First-principles data

[DFT-r2SCAN] TaIr(100) slab [Pmma, no. 51], TaIr termination above TaIr: surface formation energy = 2.38 J/m^2
[r2SCAN+U] Ba2La2NiTe2O12 [R-3], (10-17) surface, ending in half a plane of O over O: surface formation energy = 1.00 J/m^2
[DFT-r2SCAN] LiN3 [C2/m], (11-1) surface, ending in N over LiN: surface formation energy = 0.16 J/m^2
[r2SCAN+U] beta-Ni2As2O7(010) slab [C2/m, no. 12], Ni termination above 2 O: surface formation energy = 0.73 J/m^2